{"formula": "CsHf8N11", "sg": "P-3m1", "xc": "DFT (r2SCAN)", "bulk modulus B0 [GPa]": 57}
{"formula": "Sr8NiFe6RhO24", "sg": "Pm-3m", "xc": "DFT (r2SCAN)", "bulk modulus B0 [GPa]": 161}
{"formula": "NaGa3O5", "sg": "C2/m", "xc": "DFT (r2SCAN)", "bulk modulus B0 [GPa]": 151}
{"formula": "ordered BeGe0.5Si0.5P2", "sg": "I-4", "xc": "r2SCAN+rVV10", "bulk modulus B0 [GPa]": 97}
{"formula": "Sr3YAlNb4SiO14", "sg": "P21", "xc": "DFT (r2SCAN)", "bulk modulus B0 [GPa]": 126}
{"formula": "Ni9Ge4B2", "sg": "I-42m", "xc": "DFT (r2SCAN)", "bulk modulus B0 [GPa]": 189}
{"formula": "Ta3Pd5Te2", "sg": "Amm2", "xc": "DFT (r2SCAN)", "bulk modulus B0 [GPa]": 51}
{"formula": "copper(II) nitrate", "sg": "P21/c", "xc": "r2SCAN+rVV10", "bulk modulus B0 [GPa]": 18}
{"formula": "Lu3Y4Pd4", "sg": "P4/mbm", "xc": "DFT (r2SCAN)", "bulk modulus B0 [GPa]": 73}
{"formula": "Cd5ZnO6", "sg": "C2/m", "xc": "DFT (r2SCAN)", "bulk modulus B0 [GPa]": 152}
{"formula": "Ir4Be3Zn", "sg": "P4/mmm", "xc": "DFT (r2SCAN)", "bulk modulus B0 [GPa]": 257}
{"formula": "Mo2NiRu", "sg": "I4/mmm", "xc": "DFT (r2SCAN)", "bulk modulus B0 [GPa]": 279}
{"formula": "strontium sulfate", "sg": "Cmcm", "experiment": "SrSO4 (Pnma): bulk modulus 82 GPa", "xc": "DFT (r2SCAN)", "bulk modulus B0 [GPa]": 58}
{"formula": "Ti2CN", "sg": "R-3m", "xc": "DFT (PBEsol)", "bulk modulus B0 [GPa]": 286}
{"formula": "V5ReSi2", "sg": "P42/nnm", "xc": "DFT (r2SCAN)", "bulk modulus B0 [GPa]": 236}
{"formula": "Co4OsPt3", "sg": "P-6m2", "xc": "DFT (r2SCAN)", "bulk modulus B0 [GPa]": 253}